First-principles data

Crystal & Space group & System & Method & Remark & Substitution energy [eV] \\
\hline
RbTlIn2I4 & P2/m & Hg substituting for Tl, 1 in 4 & LDA & doubtful: it includes the strain energy of another functional's geometry & 2.1 \\
beta-molybdenum diboride & R-3m & Mn at the Mo position, 1 of 8 replaced & r²SCAN+rVV10 & doubtful: a missing or small moment may come from starting with too little spin, or none & 1.2 \\
Y2TeS & R3m & Se substituting for Te, 1 in 13 & OFR2 & doubtful: it includes the strain energy of another functional's geometry & -0.7 \\
cubic Na10SrSn12 & I-43m & Mg at the Na position (4-fold site), 1 of 20 replaced & HSE & doubtful: it includes the strain energy of another functional's geometry & 0.7 \\
trigonal ZrNb2CN2 & P-3m1 & Ta at the Zr position, 1 of 4 replaced & optB86b-vdW & doubtful: it includes the strain energy of another functional's geometry & 1.9 \\
NbNiSn & P63/mmc & Sb substituting for Sn, 1 in 12 & r²SCAN+SOC & doubtful: it includes the strain energy of another functional's geometry & 0.0 \\
cubic KNaTa2O6 & Fm-3m & Cs at the K position, 1 of 4 replaced & HSE & doubtful: it includes the strain energy of another functional's geometry & 1.8 \\
monoclinic Li5AuO4 & C2/m & P at the O position, 1 of 16 replaced & HSE & - & 5.2 \\
Ca3Ni4Cu4 & I-42m & Fe substituting for Cu, 1 in 12 & r²SCAN & - & 0.7 \\
triclinic AgAuS2 & P-1 & Cu at the Ag position, 1 of 9 replaced & PET-OMAD-S (machine-learned potential) & - & 0.0 \\
tetragonal SrAg2GaGe & I4mm & Cu at the Ag position, 1 of 10 replaced & HSE & doubtful: it includes the strain energy of another functional's geometry & 0.0 \\
C14 Laves phase NbCo2 & - & Ta at the Nb position, 1 of 12 replaced & GGA-PBEsol & - & -0.2 \\
Pt3Al & P4/mbm & As substituting for Al, 1 in 8 & SevenNet-l3i5 (machine-learned potential) & - & 2.5 \\
tetragonal Ba3Rh4Sn4 & I-42m & Ga at the Sn position, 1 of 12 replaced & GGA-PBEsol & - & 0.3 \\
monoclinic Ta6NbN7 & Pm & Hf at the Ta position (site 2 of 3), 1 of 12 replaced & PET-MAD-S 1.6 (machine-learned potential) & - & -1.0 \\
tetragonal Ag5PO4Se & P4/nmm & Sb at the P position, 1 of 4 replaced & PET-OMAD-S (machine-learned potential) & - & 4.8 \\
tetragonal Cr3MnGa2 & P4mm & Sn at the Ga position (next to 6 Cr, 4 Ga and 4 Mn), 1 of 8 replaced & LDA & doubtful: it includes the strain energy of another functional's geometry & 1.2 \\
Mn5Si3-type Y5Si3 & - & Ir at the Si position, 1 of 12 replaced & AM05 & doubtful: it includes the strain energy of another functional's geometry & 0.7 \\
monoclinic La5P4S & C2/m & Se at the P position (site 1 of 2), 1 of 12 replaced & PET-OMat-S (machine-learned potential) & - & -1.1 \\
tetragonal Sn2Si3C2Ge3 & I-4m2 & Ga at the Si position (next to 4 C), 1 of 15 replaced & r²SCAN & - & -1.0 \\
trigonal NbMo3SSe7 & P3m1 & Cl at the S position, 1 of 4 replaced & r²SCAN+rVV10 & - & 0.7 \\
cubic Y6In2C & Fm-3m & N at the C position, 1 of 4 replaced & HSE & - & -1.7 \\
orthorhombic NaNb3O8 (sodium triniobate) & Pmmn & Zr at the Nb position (4-fold site), 1 of 12 replaced & GGA-PBEsol & - & 0.8 \\
tetragonal SrCaSi4 & I-4m2 & Zr at the Ca position, 1 of 5 replaced & PET-OMat-S (machine-learned potential) & - & 1.0 \\
orthorhombic InGaAsSb & P222_1 & Se at the Sb position, 1 of 8 replaced & GGA-PBEsol & - & -0.4 \\
orthorhombic InGa5P4As2 & C222 & S at the As position, 1 of 4 replaced & r²SCAN+D3(BJ)-ATM & - & 0.5 \\
Pd5InGe & P4/mmm & Li substituting for Pd (12-fold site), 1 in 20 & PET-MAD-S 1.6 (machine-learned potential) & - & -0.2 \\
trigonal TiSnTaSe6 & P3m1 & I at the Se position (site 6 of 6), 1 of 24 replaced & LDA & doubtful: it includes the strain energy of another functional's geometry & -0.2 \\
tetragonal Y2Pt2Sn & P4/mbm & Ag at the Pt position, 1 of 12 replaced & r²SCAN & doubtful: it includes the strain energy of another functional's geometry & 1.6 \\
Y3Sc2In2N7 & Imm2 & Sn substituting for In (site 2 of 2), 1 in 4 & GGA-PBEsol & - & 0.2 \\
cubic Cs2LiAlCl6 & Fm-3m & Cd at the Al position, 1 of 4 replaced & LDA & doubtful: it includes the strain energy of another functional's geometry & 4.0 \\
hexagonal Sc5Si3 & P6_3/mcm & Pb at the Si position, 1 of 12 replaced & PET-OMat-S (machine-learned potential) & - & 1.1 \\